Relaxed structures from a DFT study of interstitial Mn in HfZrO4 (P-1)

They can include metastable forms and reference structures, such as a clean host or a free molecule. Learned potentials proposed many of the starting structures, and made any amorphous part.

A periodic cell (Hf12MnO48Zr12, charge +1, net moment 4 μB), relaxed in HSE06 with forces of up to 0.19 eV/Å left:
73
Lattice="-6.0065 5.1987 -5.2178 -6.0416 -5.2094 -5.2139 -3.3502 0.0228 10.493" pbc="T T T"
O -8.537 -0.853 -7.025
Zr -10.262 0.233 -6.72
Hf -7.382 -2.381 -6.294
Hf -7.347 2.821 -6.282
O -9.083 1.758 -6.02
O -10.923 -1.257 -5.322
O -6.266 -3.921 -5.091
O -11.391 1.289 -5.087
O -6.267 1.285 -5.135
O -8.104 -1.727 -4.407
O -8.083 3.477 -4.389
Hf -9.842 -2.798 -4.115
Hf -9.815 2.402 -4.117
Zr -12.051 -0.201 -3.69
Zr -6.921 -0.205 -3.704
O -8.634 0.878 -3.419
O -10.473 -1.335 -2.711
O -5.321 -1.316 -2.731
O -5.336 3.885 -2.712
O -5.834 -3.832 -2.48
O -10.935 1.356 -2.484
O -5.804 1.37 -2.506
O -7.635 -0.852 -1.797
O -12.747 -0.819 -1.76
O -2.486 -0.836 -1.764
O -7.637 4.364 -1.775
Zr -9.354 0.228 -1.513
Zr -4.245 0.241 -1.513
Zr -14.451 0.253 -1.437
Hf -6.465 -2.369 -1.077
Hf -6.456 2.839 -1.079
O -8.204 -3.44 -0.784
O -3.053 1.748 -0.796
O -8.189 1.764 -0.806
O -10.04 -1.246 -0.1
O -4.896 -1.243 -0.101
O -10.501 1.284 0.115
O -5.369 1.285 0.122
O -12.373 -1.709 0.826
O -7.212 -1.707 0.819
O -7.188 3.481 0.826
Hf -8.926 -2.786 1.103
Hf -8.923 2.418 1.089
Zr -11.212 -0.199 1.523
Zr -6.02 -0.2 1.535
Zr -0.911 -0.186 1.536
O -7.771 -4.316 1.832
O -12.915 0.877 1.844
O -7.779 0.875 1.785
O -2.63 0.894 1.82
O -9.628 -1.321 2.496
O -4.46 -1.329 2.529
O -9.476 3.85 2.592
O -10.145 1.412 2.707
O -10.03 -3.824 2.806
O -4.944 1.359 2.752
O -6.796 -0.885 3.428
Zr -8.653 0.237 3.583
Zr -3.345 0.246 3.727
Hf -5.549 2.861 4.138
Hf -5.534 -2.421 4.151
O -7.327 1.8 4.398
O -7.284 -3.435 4.476
O -9.139 -1.237 5.138
O -3.997 -1.244 5.159
O -9.121 3.98 5.183
Mn -6.799 0.038 5.254
O -4.479 1.302 5.377
O -6.291 -1.73 6.114
Hf -8.066 -2.794 6.377
Hf -8.081 2.486 6.364
Zr -4.96 -0.172 6.936
O -6.819 0.949 7.086

A periodic cell (Hf12MnO48Zr12, net moment 1 μB), relaxed in HSE06 with forces of up to 0.17 eV/Å left:
73
Lattice="-6.0065 5.1987 -5.2178 -6.0416 -5.2094 -5.2139 -3.3502 0.0228 10.493" pbc="T T T"
O -8.555 -0.882 -7.043
Zr -10.278 0.219 -6.751
Hf -7.4 -2.403 -6.338
Hf -7.142 2.829 -6.173
O -8.945 1.716 -6.077
O -10.93 -1.258 -5.3
O -6.36 -3.958 -5.134
O -11.335 1.291 -5.114
O -6.192 1.271 -5.06
O -8.124 -1.738 -4.422
O -8.061 3.479 -4.394
Hf -4.861 -2.781 -4.176
Hf -9.837 -2.825 -4.111
Hf -9.81 2.423 -4.128
Zr -12.036 -0.215 -3.661
Zr -6.977 -0.201 -3.701
O -8.66 0.909 -3.4
O -10.463 -1.35 -2.701
O -5.475 -1.298 -2.745
O -5.313 3.856 -2.667
O -5.909 -3.878 -2.505
O -10.952 1.37 -2.467
O -5.812 1.362 -2.463
O -2.522 -0.952 -1.791
O -7.702 -0.87 -1.786
O -7.65 4.316 -1.767
O -12.717 -0.827 -1.724
Zr -14.475 0.238 -1.455
Zr -9.38 0.241 -1.482
Zr -4.257 0.211 -1.524
Hf -6.483 -2.373 -1.081
Hf -6.461 2.822 -1.04
O -8.18 -3.479 -0.776
O -3.071 1.719 -0.81
O -8.192 1.734 -0.749
O -10.017 -1.261 -0.08
O -4.886 -1.27 -0.116
O -5.37 1.267 0.144
O -10.525 1.277 0.167
O -7.202 -1.718 0.819
O -12.287 -1.775 0.891
O -7.191 3.48 0.858
Hf -8.924 -2.826 1.116
Hf -8.941 2.411 1.146
Zr -6.035 -0.206 1.546
Zr -11.112 -0.258 1.551
Zr -0.882 -0.205 1.563
O -7.729 -4.303 1.844
O -12.879 0.862 1.795
O -2.628 0.878 1.832
O -7.748 0.88 1.852
O -9.567 -1.352 2.53
O -4.453 -1.341 2.512
Mn -12.189 2.519 2.571
O -9.379 3.895 2.632
O -10.057 -3.844 2.756
O -10.053 1.336 2.787
O -4.931 1.354 2.756
O -6.745 -0.856 3.47
Zr -8.451 0.231 3.749
Zr -3.35 0.226 3.733
Hf -5.597 -2.392 4.172
Hf -5.554 2.82 4.17
O -7.344 -3.409 4.456
O -7.292 1.766 4.468
O -9.199 -1.242 5.126
O -4.023 -1.286 5.166
O -8.999 4.003 5.262
O -4.436 1.266 5.352
O -6.414 -1.725 6.095
Hf -7.974 2.39 6.423
Zr -5.058 -0.236 6.84
O -6.841 0.846 7.094

A periodic cell (Hf12MnO48Zr12, charge +4, net moment 3 μB), relaxed in DD-RSH-CAM with forces of up to 0.16 eV/Å left:
73
Lattice="-6.0065 5.1987 -5.2178 -6.0416 -5.2094 -5.2139 -3.3502 0.0228 10.493" pbc="T T T"
O -8.594 -0.872 -7.085
Zr -10.336 0.089 -6.697
Hf -7.447 -2.383 -6.36
O -9.078 1.8 -6.187
Hf -7.033 2.894 -6.036
O -10.929 -1.309 -5.296
O -6.363 -3.979 -5.18
O -11.304 1.256 -5.099
O -6.183 1.271 -5.115
O -8.103 -1.742 -4.452
O -8.064 3.489 -4.426
Hf -9.82 -2.832 -4.101
Hf -9.828 2.426 -4.107
Zr -12.023 -0.225 -3.667
Zr -6.954 -0.224 -3.688
O -8.6 0.898 -3.455
O -5.242 -1.454 -2.718
O -10.447 -1.349 -2.708
O -5.31 3.824 -2.662
O -5.849 -3.917 -2.515
O -10.885 1.349 -2.476
O -5.741 1.287 -2.482
O -2.469 -1.105 -1.878
O -12.731 -0.854 -1.773
O -7.599 -0.887 -1.838
O -7.653 4.286 -1.79
Zr -14.422 0.247 -1.524
Zr -9.335 0.196 -1.512
Zr -4.251 0.194 -1.497
Hf -6.452 -2.409 -1.065
Hf -6.452 2.777 -1.061
O -8.16 1.703 -0.757
O -3.056 1.672 -0.809
O -8.15 -3.484 -0.747
O -10.003 -1.27 -0.096
O -4.878 -1.271 -0.094
O -10.471 1.249 0.115
O -5.365 1.247 0.145
O -7.192 -1.668 0.816
O -7.186 3.489 0.808
O -12.294 -1.716 0.86
Hf -8.884 -2.774 1.103
Hf -8.889 2.463 1.068
Zr -11.109 -0.261 1.501
Zr -6.019 -0.19 1.549
Zr -0.904 -0.2 1.614
O -7.689 -4.266 1.86
O -2.6 0.889 1.861
O -12.891 1.005 1.874
O -7.896 0.901 1.952
O -4.48 -1.344 2.504
O -9.604 -1.249 2.537
Mn -12.165 2.474 2.621
O -9.448 3.943 2.596
O -10.038 -3.814 2.726
O -4.921 1.345 2.75
O -10.522 1.689 2.651
O -6.703 -0.868 3.543
Zr -3.325 0.241 3.725
Zr -8.322 0.162 3.802
Hf -5.531 2.827 4.141
Hf -5.523 -2.46 4.162
O -7.309 -3.419 4.485
O -7.249 1.744 4.515
O -9.179 -1.268 5.138
O -4.048 -1.259 5.16
O -8.966 4.017 5.285
O -4.415 1.296 5.351
Hf -8.321 -2.815 6.192
O -6.262 -1.862 6.242
Hf -7.904 2.371 6.431
Zr -4.994 -0.101 6.777
O -6.757 0.834 7.116

A periodic cell (Hf12MnO48Zr12, charge +3, net moment 4 μB), relaxed in DD-RSH-CAM with forces of up to 0.13 eV/Å left:
73
Lattice="-6.0065 5.1987 -5.2178 -6.0416 -5.2094 -5.2139 -3.3502 0.0228 10.493" pbc="T T T"
O -8.588 -0.886 -7.079
Zr -10.322 0.106 -6.708
Hf -7.437 -2.388 -6.361
O -9.028 1.774 -6.154
Hf -7.028 2.838 -6.087
O -10.93 -1.304 -5.301
O -6.36 -3.98 -5.179
O -11.302 1.254 -5.106
O -6.173 1.271 -5.053
O -8.1 -1.74 -4.445
O -8.046 3.47 -4.427
Hf -9.819 -2.83 -4.095
Hf -9.811 2.419 -4.115
Zr -12.029 -0.225 -3.673
Zr -6.948 -0.227 -3.68
O -8.613 0.899 -3.431
O -5.316 -1.405 -2.748
O -10.463 -1.345 -2.709
O -5.31 3.839 -2.672
O -5.833 -3.897 -2.522
O -5.75 1.31 -2.456
O -10.908 1.357 -2.464
O -2.484 -1.049 -1.852
O -12.749 -0.858 -1.779
O -7.633 -0.885 -1.825
O -7.645 4.291 -1.793
Zr -14.437 0.24 -1.521
Zr -9.349 0.217 -1.505
Zr -4.25 0.215 -1.488
Hf -6.464 -2.397 -1.077
Hf -6.462 2.782 -1.045
O -8.155 -3.489 -0.76
O -3.051 1.683 -0.798
O -8.174 1.707 -0.747
O -10.01 -1.255 -0.1
O -4.871 -1.282 -0.117
O -10.49 1.279 0.158
O -5.348 1.251 0.154
O -7.182 -1.696 0.805
O -7.194 3.489 0.822
O -12.293 -1.714 0.856
Hf -8.886 -2.781 1.098
Hf -8.896 2.415 1.122
Zr -11.098 -0.243 1.525
Zr -6.017 -0.203 1.559
Zr -0.905 -0.215 1.592
O -7.71 -4.283 1.852
O -7.759 0.888 1.885
O -2.595 0.883 1.852
O -12.873 0.99 1.868
O -9.595 -1.3 2.514
O -4.459 -1.347 2.509
Mn -12.252 2.541 2.633
O -9.498 3.919 2.586
O -10.048 -3.834 2.731
O -4.9 1.347 2.76
O -10.128 1.459 2.78
O -6.744 -0.868 3.502
Zr -8.416 0.23 3.737
Zr -3.326 0.232 3.728
Hf -5.542 2.83 4.145
Hf -5.553 -2.415 4.161
O -7.322 -3.43 4.473
O -7.276 1.758 4.491
O -9.186 -1.258 5.112
O -4.054 -1.252 5.164
O -8.981 4.004 5.258
O -4.422 1.304 5.353
Hf -8.314 -2.801 6.182
O -6.313 -1.81 6.204
Hf -7.914 2.384 6.43
Zr -5.019 -0.104 6.771
O -6.767 0.862 7.122

A periodic cell (Hf12MnO48Zr12, charge +2, net moment 3 μB), relaxed in DD-RSH-CAM with forces of up to 0.15 eV/Å left:
73
Lattice="-6.0065 5.1987 -5.2178 -6.0416 -5.2094 -5.2139 -3.3502 0.0228 10.493" pbc="T T T"
O -8.49 -0.926 -7.061
Zr -10.18 0.176 -6.753
Hf -7.31 -2.418 -6.309
Hf -7.301 2.791 -6.319
O -9.007 1.68 -6.014
O -10.897 -1.296 -5.345
O -6.214 -3.958 -5.101
O -11.337 1.248 -5.121
O -6.203 1.232 -5.105
O -8.049 -1.731 -4.392
O -8.04 3.454 -4.439
Hf -9.747 2.363 -4.157
Hf -9.749 -2.831 -4.135
Zr -12.077 -0.242 -3.724
Zr -6.862 -0.214 -3.698
O -8.615 0.842 -3.397
O -10.475 -1.356 -2.744
O -5.35 -1.38 -2.714
O -5.285 3.827 -2.747
O -5.754 -3.901 -2.497
O -5.765 1.314 -2.477
O -10.978 1.361 -2.53
O -12.748 -0.898 -1.81
O -2.496 -0.915 -1.83
O -7.571 4.29 -1.805
O -7.619 -0.846 -1.683
Zr -9.546 0.193 -1.646
Zr -14.451 0.211 -1.469
Zr -4.171 0.202 -1.512
Hf -6.361 -2.482 -1.085
Hf -6.373 2.816 -1.101
O -8.116 1.642 -0.778
O -2.984 1.704 -0.779
O -8.107 -3.495 -0.748
O -10.006 -1.281 -0.115
O -4.845 -1.298 -0.077
Mn -7.651 -0.015 0.016
O -5.296 1.249 0.147
O -10.456 1.266 0.11
O -12.318 -1.735 0.812
O -7.186 -1.672 0.81
O -7.194 3.465 0.78
Hf -8.928 -2.848 1.133
Hf -8.94 2.453 1.117
Zr -11.131 -0.234 1.544
Zr -0.85 -0.244 1.5
Zr -5.756 -0.224 1.678
O -7.684 0.815 1.714
O -7.73 -4.32 1.838
O -2.553 0.866 1.842
O -12.805 0.884 1.863
O -9.536 -1.344 2.509
O -9.547 3.87 2.529
O -4.324 -1.39 2.562
O -9.951 1.349 2.747
O -10.016 -3.858 2.78
O -4.827 1.325 2.776
O -6.686 -0.875 3.429
Zr -8.439 0.182 3.73
Zr -3.225 0.212 3.758
Hf -5.555 -2.396 4.19
Hf -5.553 2.8 4.168
O -7.253 1.699 4.425
O -7.261 -3.487 4.473
O -9.099 -1.264 5.136
O -9.086 3.926 5.133
O -3.965 -1.28 5.152
O -4.404 1.264 5.377
O -6.294 -1.711 6.047
Hf -7.991 2.386 6.341
Hf -7.999 -2.821 6.352
Zr -5.12 -0.208 6.785
O -6.811 0.895 7.094

A periodic cell (Hf12MnO48Zr12, charge +1, net moment 2 μB), relaxed in DD-RSH-CAM with forces of up to 0.12 eV/Å left:
73
Lattice="-6.0065 5.1987 -5.2178 -6.0416 -5.2094 -5.2139 -3.3502 0.0228 10.493" pbc="T T T"
O -8.561 -0.88 -7.059
Zr -10.257 0.233 -6.721
Hf -7.403 -2.387 -6.304
Hf -7.36 2.822 -6.292
O -9.079 1.734 -5.997
O -10.934 -1.258 -5.334
O -6.261 -3.935 -5.086
O -11.38 1.29 -5.075
O -6.294 1.299 -5.138
O -8.138 -1.706 -4.436
O -8.115 3.514 -4.425
Hf -9.838 -2.803 -4.12
Hf -9.817 2.406 -4.117
Zr -12.057 -0.202 -3.687
Zr -6.936 -0.209 -3.713
O -8.617 0.913 -3.39
O -10.483 -1.329 -2.719
O -5.345 -1.325 -2.746
O -5.353 3.873 -2.727
O -5.824 -3.839 -2.472
O -10.918 1.367 -2.468
O -5.766 1.355 -2.51
O -12.77 -0.866 -1.786
O -7.652 -0.877 -1.825
O -2.507 -0.863 -1.822
O -7.654 4.328 -1.804
Zr -9.344 0.243 -1.507
Zr -4.236 0.214 -1.522
Zr -14.445 0.241 -1.437
Hf -6.47 -2.365 -1.072
Hf -11.572 -2.333 -1.067
Hf -6.453 2.834 -1.078
O -8.171 -3.461 -0.756
O -8.158 1.728 -0.771
O -3.055 1.716 -0.801
O -10.044 -1.232 -0.105
O -4.905 -1.242 -0.114
O -10.49 1.304 0.129
O -5.36 1.283 0.137
O -12.388 -1.682 0.805
O -7.209 -1.676 0.825
O -7.191 3.505 0.802
Hf -8.905 -2.779 1.112
Hf -8.91 2.418 1.098
Zr -11.217 -0.188 1.521
Zr -6.031 -0.171 1.545
Zr -0.92 -0.202 1.53
O -7.76 0.903 1.843
O -2.612 0.919 1.848
O -7.748 -4.288 1.866
O -12.892 0.922 1.871
O -9.638 -1.313 2.497
O -4.498 -1.313 2.532
O -9.493 3.858 2.581
O -10.129 1.406 2.717
O -10.019 -3.833 2.806
O -4.919 1.367 2.769
O -6.815 -0.853 3.498
Zr -8.655 0.231 3.628
Zr -3.329 0.25 3.736
Hf -5.538 -2.391 4.173
O -7.269 -3.461 4.497
O -7.267 1.728 4.454
O -9.194 -1.265 5.126
O -3.971 -1.257 5.161
O -9.132 3.961 5.169
Mn -6.804 0.035 5.255
O -4.424 1.329 5.389
O -6.349 -1.658 6.057
Hf -8.076 2.455 6.341
Hf -8.084 -2.809 6.368
Zr -4.96 -0.165 6.89
O -6.798 0.919 7.017

A periodic cell (Hf12MnO48Zr12, net moment 3 μB), relaxed in DD-RSH-CAM with forces of up to 0.12 eV/Å left:
73
Lattice="-6.0065 5.1987 -5.2178 -6.0416 -5.2094 -5.2139 -3.3502 0.0228 10.493" pbc="T T T"
O -8.617 -0.888 -7.02
Zr -10.483 0.234 -6.986
Hf -7.377 -2.416 -6.319
Hf -7.386 2.806 -6.314
O -9.1 1.727 -6.003
O -10.93 -1.281 -5.311
O -6.304 -3.936 -5.159
Mn -8.992 -0.172 -5.06
O -11.443 1.282 -5.1
O -6.201 1.322 -5.11
O -8.153 3.491 -4.441
O -8.109 -1.843 -4.339
Hf -9.897 2.466 -4.132
Zr -12.101 -0.199 -3.685
Zr -6.817 -0.174 -3.622
O -8.656 0.937 -3.381
O -5.446 3.841 -2.788
O -5.279 -1.361 -2.688
O -10.497 -1.311 -2.73
O -6.023 -3.766 -2.594
O -10.964 1.366 -2.481
O -5.775 1.377 -2.46
O -12.82 -0.871 -1.801
O -2.528 -0.866 -1.827
O -7.676 -0.848 -1.775
O -7.666 4.342 -1.8
Zr -14.529 0.234 -1.495
Zr -9.393 0.237 -1.492
Zr -4.236 0.22 -1.51
Hf -6.511 -2.369 -1.082
Hf -6.49 2.828 -1.071
O -8.243 -3.454 -0.778
O -8.199 1.742 -0.772
O -3.067 1.723 -0.784
O -4.946 -1.256 -0.091
O -10.073 -1.24 -0.091
O -10.511 1.287 0.146
O -5.398 1.263 0.142
O -12.379 -1.679 0.827
O -7.267 -1.695 0.816
O -7.231 3.504 0.799
Hf -8.978 -2.795 1.112
Hf -3.846 2.336 1.122
Hf -8.955 2.418 1.108
Zr -6.098 -0.201 1.546
Zr -0.971 -0.204 1.465
Zr -11.193 -0.179 1.559
O -7.794 -4.302 1.832
O -2.704 0.812 1.807
O -12.911 0.935 1.78
O -7.783 0.923 1.858
O -9.648 -1.317 2.529
O -4.526 -1.311 2.513
O -9.605 3.882 2.5
O -10.087 -3.832 2.754
O -10.091 1.362 2.768
O -4.947 1.377 2.763
O -6.819 -0.86 3.428
Zr -3.367 0.232 3.728
Zr -8.514 0.254 3.748
Hf -5.631 -2.361 4.152
Hf -5.593 2.847 4.159
O -7.339 -3.452 4.431
O -7.278 1.741 4.462
O -9.141 -1.262 5.133
O -4.049 -1.254 5.111
O -9.177 3.971 5.115
O -4.495 1.294 5.371
O -6.361 -1.684 6.025
Hf -8.111 -2.744 6.305
Hf -8.037 2.419 6.34
Zr -5.175 -0.196 6.761
O -6.864 0.916 7.084

A periodic cell (Hf12MnO48Zr12, charge -2, net moment 1 μB), relaxed in DD-RSH-CAM with forces of up to 0.16 eV/Å left:
73
Lattice="-6.0065 5.1987 -5.2178 -6.0416 -5.2094 -5.2139 -3.3502 0.0228 10.493" pbc="T T T"
O -8.544 -0.899 -7.025
Zr -10.258 0.171 -6.706
Hf -7.375 -2.385 -6.266
Hf -7.364 2.793 -6.34
O -9.125 1.731 -6.032
O -10.939 -1.282 -5.32
O -6.395 1.356 -5.172
O -6.296 -3.989 -5.079
O -11.392 1.248 -5.065
O -8.12 -1.714 -4.414
O -8.146 3.5 -4.446
Hf -9.808 -2.837 -4.12
Hf -9.839 2.396 -4.114
Zr -12.066 -0.23 -3.673
Zr -6.896 -0.185 -3.664
O -8.652 0.942 -3.355
O -5.333 -1.487 -2.721
O -10.488 -1.349 -2.71
O -5.361 3.84 -2.723
O -10.963 1.354 -2.453
O -5.837 -3.942 -2.447
O -5.842 1.367 -2.445
O -7.66 -0.894 -1.772
O -2.489 -0.859 -1.841
O -12.758 -0.835 -1.789
O -7.677 4.278 -1.807
Zr -14.503 0.192 -1.475
Zr -9.358 0.226 -1.507
Zr -4.21 0.206 -1.509
Hf -6.467 -2.387 -1.059
Hf -6.454 2.79 -1.066
O -8.185 1.714 -0.752
O -8.161 -3.504 -0.745
O -3.016 1.76 -0.739
O -10.022 -1.263 -0.09
O -4.946 -1.297 -0.047
O -10.49 1.254 0.134
O -5.406 1.313 0.177
O -12.368 -1.659 0.794
O -7.235 -1.705 0.829
O -7.228 3.511 0.813
Hf -8.928 -2.797 1.13
Hf -8.93 2.374 1.127
Zr -0.932 -0.27 1.537
Zr -11.152 -0.238 1.556
Zr -6.025 -0.205 1.555
O -7.756 -4.314 1.847
O -7.717 0.91 1.839
O -12.898 0.784 1.885
O -2.592 0.895 1.871
O -9.613 -1.34 2.526
O -4.462 -1.338 2.53
O -9.469 3.82 2.581
O -10.11 1.369 2.713
O -10.004 -3.826 2.813
O -4.905 1.336 2.771
O -6.762 -0.895 3.462
Zr -3.345 0.227 3.743
Zr -8.5 0.253 3.729
Hf -5.594 -2.402 4.181
Hf -5.575 2.837 4.163
O -7.327 1.883 4.385
O -7.312 -3.521 4.488
O -4.017 -1.267 5.123
O -9.11 -1.31 5.183
O -9.168 3.963 5.161
O -4.428 1.31 5.354
O -6.304 -1.887 6.127
Mn -7.598 -0.354 6.234
Hf -8.082 2.407 6.296
Hf -8.078 -2.995 6.389
Zr -5.019 -0.167 6.826
O -6.707 1.141 7.113

A periodic cell (Hf12MnO48Zr12, charge -3), relaxed in DD-RSH-CAM:
73
Lattice="-6.0065 5.1987 -5.2178 -6.0416 -5.2094 -5.2139 -3.3502 0.0228 10.493" pbc="T T T"
O -8.551 -0.911 -7.004
Zr -10.253 0.173 -6.707
Hf -7.37 2.791 -6.373
Hf -7.342 -2.386 -6.285
O -9.155 1.748 -6.048
O -10.928 -1.269 -5.314
O -6.317 -3.996 -5.069
O -6.527 1.407 -5.138
O -11.4 1.274 -5.046
O -8.099 -1.698 -4.436
O -8.18 3.532 -4.445
Hf -4.722 -2.996 -4.066
Hf -9.789 -2.794 -4.091
Hf -9.843 2.403 -4.095
Zr -12.063 -0.188 -3.651
Zr -6.821 -0.148 -3.734
O -8.637 0.964 -3.366
O -5.28 -1.369 -2.734
O -10.484 -1.317 -2.71
O -5.402 3.804 -2.715
O -5.836 -3.904 -2.448
O -5.814 1.326 -2.416
O -10.935 1.418 -2.433
O -7.669 -0.897 -1.874
O -12.746 -0.788 -1.755
O -2.5 -0.82 -1.773
O -7.695 4.272 -1.802
Zr -14.528 0.203 -1.453
Zr -4.189 0.25 -1.489
Zr -9.366 0.273 -1.511
Hf -6.506 -2.357 -1.109
Hf -6.455 2.818 -1.054
O -8.159 -3.515 -0.764
O -8.13 1.684 -0.72
O -3.013 1.732 -0.74
O -4.939 -1.255 -0.111
O -10.028 -1.241 -0.1
O -10.465 1.257 0.151
O -5.308 1.303 0.154
O -7.281 -1.642 0.658
O -12.329 -1.764 0.84
O -7.194 3.52 0.832
Hf -8.918 -2.789 1.13
Hf -8.93 2.363 1.164
Zr -0.937 -0.286 1.532
Zr -6.043 -0.228 1.497
Zr -11.139 -0.236 1.568
O -7.738 -4.271 1.872
O -12.934 0.708 1.879
O -7.655 0.936 1.867
O -2.602 0.92 1.875
O -9.642 -1.363 2.528
O -4.473 -1.261 2.52
O -9.506 3.846 2.56
O -10.084 1.347 2.721
O -10.013 -3.844 2.813
O -4.929 1.366 2.786
O -6.944 -1.187 3.098
Zr -3.384 0.229 3.747
Zr -8.286 0.17 3.842
Hf -5.582 2.859 4.182
Hf -5.693 -2.253 4.297
O -7.4 1.967 4.313
O -7.326 -3.506 4.549
O -9.087 -1.361 5.18
O -3.956 -1.295 5.154
O -9.179 3.96 5.158
O -4.391 1.342 5.377
Mn -7.541 -0.493 6.176
Hf -8.1 2.276 6.26
O -6.214 -2.019 6.353
Zr -5.132 -0.198 6.753
O -6.734 1.008 7.198

A periodic cell (Hf12MnO48Zr12, charge -3, net moment 2 μB), relaxed in DD-RSH-CAM with forces of up to 0.14 eV/Å left:
73
Lattice="-6.0065 5.1987 -5.2178 -6.0416 -5.2094 -5.2139 -3.3502 0.0228 10.493" pbc="T T T"
O -8.577 -0.917 -7.03
Zr -10.267 0.173 -6.711
Hf -7.378 2.807 -6.36
Hf -7.383 -2.386 -6.293
O -9.161 1.744 -6.044
O -10.93 -1.286 -5.316
O -6.509 1.375 -5.182
O -6.304 -4.019 -5.065
O -11.395 1.26 -5.053
O -8.131 -1.71 -4.42
O -8.174 3.52 -4.439
Hf -9.796 -2.813 -4.067
Hf -9.833 2.386 -4.107
Zr -12.068 -0.216 -3.659
Zr -6.839 -0.17 -3.716
O -8.631 0.953 -3.363
O -5.246 -1.398 -2.742
O -10.476 -1.336 -2.703
O -5.399 3.818 -2.71
O -5.843 -3.9 -2.451
O -5.828 1.315 -2.397
O -10.936 1.374 -2.446
O -7.639 -0.906 -1.815
O -12.743 -0.81 -1.779
O -2.518 -0.839 -1.777
O -7.69 4.265 -1.792
Zr -14.508 0.187 -1.46
Zr -9.344 0.239 -1.512
Zr -4.188 0.268 -1.457
Hf -6.477 -2.376 -1.07
Hf -6.458 2.806 -1.056
O -8.143 -3.523 -0.74
O -8.147 1.684 -0.736
O -3 1.681 -0.663
O -4.941 -1.251 -0.094
O -10.008 -1.232 -0.103
O -10.486 1.251 0.125
O -5.329 1.292 0.176
O -12.357 -1.698 0.797
O -7.239 -1.7 0.788
O -7.2 3.498 0.827
Hf -8.934 -2.822 1.131
Hf -8.945 2.386 1.135
Zr -0.937 -0.285 1.543
Zr -11.164 -0.242 1.53
Zr -6.055 -0.214 1.562
O -7.715 0.917 1.834
O -7.726 -4.3 1.866
O -12.935 0.757 1.874
O -2.599 0.905 1.907
O -9.653 -1.341 2.495
O -4.477 -1.315 2.522
O -9.454 3.806 2.602
O -10.15 1.375 2.688
O -9.979 -3.806 2.839
O -4.925 1.343 2.778
O -6.836 -0.972 3.38
Zr -8.524 0.237 3.725
Zr -3.365 0.224 3.765
Hf -5.594 -2.374 4.206
Hf -5.579 2.843 4.172
O -7.356 1.912 4.333
O -7.308 -3.538 4.498
O -9.175 -1.406 5.145
O -3.941 -1.33 5.113
O -9.182 3.955 5.17
O -4.423 1.403 5.328
O -6.292 -1.946 6.149
Mn -7.435 -0.328 6.088
Hf -8.102 2.323 6.251
Hf -8.092 -2.984 6.38
Zr -5.014 -0.147 6.817
O -6.711 1.179 7.291

A periodic cell (Hf12MnO48Zr12, charge +1, net moment 4 μB), relaxed in DD-RSH-CAM:
73
Lattice="-6.0065 5.1987 -5.2178 -6.0416 -5.2094 -5.2139 -3.3502 0.0228 10.493" pbc="T T T"
O -8.554 -0.88 -7.05
Zr -10.254 0.232 -6.717
Hf -7.385 -2.38 -6.289
Hf -7.348 2.818 -6.278
O -9.066 1.732 -5.997
O -10.936 -1.258 -5.332
O -6.255 -3.92 -5.082
O -11.378 1.29 -5.077
O -6.253 1.287 -5.124
O -8.119 -1.702 -4.431
O -8.096 3.5 -4.41
Hf -9.837 -2.8 -4.119
Hf -9.808 2.402 -4.119
Zr -12.06 -0.201 -3.692
Zr -6.926 -0.203 -3.707
O -8.618 0.901 -3.394
O -10.486 -1.332 -2.723
O -5.336 -1.315 -2.741
O -5.353 3.889 -2.718
O -5.821 -3.835 -2.468
O -10.918 1.352 -2.478
O -5.789 1.372 -2.496
O -7.65 -0.878 -1.823
O -2.499 -0.858 -1.782
O -12.759 -0.838 -1.785
O -7.653 4.34 -1.8
Zr -9.344 0.226 -1.512
Zr -4.239 0.24 -1.512
Zr -14.441 0.249 -1.433
Hf -6.471 -2.368 -1.073
Hf -6.464 2.838 -1.076
O -8.19 -3.465 -0.76
O -8.176 1.741 -0.785
O -3.038 1.725 -0.78
O -10.052 -1.247 -0.109
O -4.91 -1.246 -0.109
O -10.489 1.285 0.118
O -5.355 1.287 0.131
O -12.388 -1.684 0.805
O -7.227 -1.684 0.803
O -7.204 3.507 0.803
Hf -8.922 -2.786 1.098
Hf -8.923 2.421 1.083
Zr -11.222 -0.194 1.518
Zr -6.026 -0.198 1.534
Zr -0.921 -0.183 1.534
O -7.767 0.899 1.804
O -2.615 0.92 1.845
O -7.754 -4.288 1.858
O -12.903 0.895 1.869
O -9.645 -1.319 2.487
O -4.475 -1.33 2.519
O -9.479 3.85 2.592
O -10.142 1.413 2.707
O -10.013 -3.826 2.815
O -4.929 1.357 2.763
O -6.795 -0.892 3.426
Zr -8.659 0.236 3.567
Zr -3.339 0.245 3.729
Hf -5.553 2.869 4.136
Hf -5.535 -2.43 4.154
O -7.315 1.793 4.416
O -7.269 -3.46 4.497
O -9.145 -1.24 5.131
O -4.011 -1.245 5.148
O -9.132 3.979 5.18
Mn -6.8 0.037 5.254
O -4.474 1.305 5.384
O -6.301 -1.723 6.097
Hf -8.062 -2.802 6.379
Hf -8.08 2.494 6.362
Zr -4.955 -0.172 6.951
O -6.82 0.956 7.088
